Simulation summary

formula	case	method	remark	stable charge across the gap of amorphous InGa3Zn2O8 [e]
Ga-site Sn near the a-HfO2/a-InGa3Zn2O8 interface	6.3 angstroms inside the InGa3Zn2O8 (amorphous) from interface 1	r2SCAN	one site in one model; shallow levels aren't counted	1
vacant O site near the boundary between non-crystalline Al2O3 and non-crystalline InGa3Zn2O8	0.7 angstroms inside the Al2O3 (amorphous) from interface 1	HSE06	one site in one model; shallow levels aren't counted; a lower structure may be missing	2